Task: estimate the r²SCAN result for SrNi3As2 in C2/m.
Answer: average partial charge on strontium by Bader partitioning 1.38 e, average partial charge on nickel by Bader partitioning 0.00 e and average partial charge on arsenic by Bader partitioning -0.69 e

Q: What does r²SCAN give for ScMgNi in I4mm, #107?
A: The average partial charge on scandium by Bader partitioning is 1.31 e, the average partial charge on magnesium by Bader partitioning is 1.11 e and the average partial charge on nickel by Bader partitioning is -2.42 e.

Task: estimate the r²SCAN result for Sc$_4$Cu$_3$Zn in Pmmm, #47.
Answer: average partial charge on scandium by Bader partitioning 1.49 e, average partial charge on copper by Bader partitioning -1.52 e and average partial charge on zinc by Bader partitioning -1.38 e

Task: estimate the r²SCAN result for Ti$_3$Mo$_3$Ga$_2$ in Pmm2, #25.
Answer: average partial charge on titanium by Bader partitioning 1.02 e, average partial charge on molybdenum by Bader partitioning -0.42 e and average partial charge on gallium by Bader partitioning -0.89 e

Q: What does r²SCAN give for Y$_2$Pt$_2$In in P4/mbm, #127?
A: The average partial charge on yttrium by Bader partitioning is 1.75 e, the average partial charge on platinum by Bader partitioning is -1.65 e and the average partial charge on indium by Bader partitioning is -0.21 e.

Task: estimate the r²SCAN result for FeCoGe4 in I4/mcm.
Answer: average partial charge on iron by Bader partitioning 0.26 e, average partial charge on cobalt by Bader partitioning -0.27 e and average partial charge on germanium by Bader partitioning 0.00 e

Task: estimate the r²SCAN result for AcGeIrO6 in P-31c.
Answer: average partial charge on actinium by Bader partitioning 2.43 e, average partial charge on germanium by Bader partitioning 2.50 e, average partial charge on iridium by Bader partitioning 2.06 e and average partial charge on oxygen by Bader partitioning -1.17 e

Task: estimate the r2SCAN+U result for Cu$_2$TaF$_8$ in P$\bar{3}$m1, #164.
Answer: average partial charge on copper by Bader partitioning 1.17 e, average partial charge on tantalum by Bader partitioning 3.28 e and average partial charge on fluorine by Bader partitioning -0.70 e

Q: What does r²SCAN give for Zr$_5$Ge$_2$Sb in I4/mcm, #140?
A: The average partial charge on zirconium by Bader partitioning is 1.06 e, the average partial charge on germanium by Bader partitioning is -1.70 e and the average partial charge on antimony by Bader partitioning is -1.88 e.

Task: estimate the r²SCAN result for ZrFeNiSi2 in I-4m2.
Answer: average partial charge on zirconium by Bader partitioning 1.68 e, average partial charge on iron by Bader partitioning -0.40 e, average partial charge on nickel by Bader partitioning -0.66 e and average partial charge on silicon by Bader partitioning -0.31 e

Q: What does r²SCAN give for CsRuTeO$_6$ in Imma, #74?
A: The average partial charge on cesium by Bader partitioning is 0.92 e, the average partial charge on ruthenium by Bader partitioning is 2.22 e, the average partial charge on tellurium by Bader partitioning is 3.46 e and the average partial charge on oxygen by Bader partitioning is -1.10 e.

Task: estimate the r²SCAN result for Sr$_2$CmRuO$_6$ in P2$_1$/c, #14.
Answer: average partial charge on strontium by Bader partitioning 1.62 e, ⟨q$_{Bader}$⟩(Cm) 2.08 e, average partial charge on ruthenium by Bader partitioning 2.10 e and average partial charge on oxygen by Bader partitioning -1.24 e